DFT results

ScTaO4 (space group Cmmm), -1% biaxial strain in the (100) plane by DFT-PBEsol → lowest zone-centre optic mode frequency (negative when imaginary) 83.71 cm-1, average high-frequency dielectric constant 5.367
B$_{2}$NP (space group R3m) by DFT (LDA) → lowest zone-centre optic mode frequency (negative when imaginary) 300.1 cm-1
L12 AgCu$_{3}$ (space group Pm$\bar{3}$m), ε$_{biax}$ = +2% in the (001) plane by EAM (force field) → lowest zone-centre optic mode frequency (negative when imaginary) 116.1 cm-1
Hg4MgSeTe4 (space group I-4) by DFT-PBEsol → lowest zone-centre optic mode frequency (negative when imaginary) 26.20 cm-1
CdFeOS (space group R3m) by PET-OMat-S (machine-learned potential) (remark: doubtful: it relaxed to a cell whose proportions differ from the given one's by over 8%) → lowest zone-centre optic mode frequency (negative when imaginary) -130.1 cm-1
AlBNP (space group P3m1) by DFT-PBE → lowest zone-centre optic mode frequency (negative when imaginary) 184.0 cm-1, average high-frequency dielectric constant 7.363, n$_{∞}$ (orientational average) 2.713
α-quartz GeO$_{2}$ (space group P3$_{2}$21) by MACE-MPA-0 (machine-learned potential) → lowest zone-centre optic mode frequency (negative when imaginary) 103.7 cm-1
MoS$_{2}$Se$_{2}$W (space group P$\bar{6}$m2), ε$_{biax}$ = -3% in the (0001) plane by PET-OMat-S+D3(BJ) (machine-learned potential) → lowest zone-centre optic mode frequency (negative when imaginary) 27.00 cm-1
anatase O$_{2}$Ti by DFT-PBE → lowest zone-centre optic mode frequency (negative when imaginary) 119.1 cm-1, average high-frequency dielectric constant 6.716 [experiment: electronic permittivity 6.25 (anatase, single crystal, from square of refractive index)]
Al$_{2}$Ru (space group I4/mmm), external pressure of 4 GPa by DFT-PBE → lowest zone-centre optic mode frequency (negative when imaginary) 257.3 cm-1
L10 NiFe (space group P4/mmm), +3.6% shear strain between [110] and [001] by EAM (force field) → lowest zone-centre optic mode frequency (negative when imaginary) 332.2 cm-1
CuAu-ordered InGaP2 (space group P-4m2) by DFT-PBE → lowest zone-centre optic mode frequency (negative when imaginary) 80.71 cm-1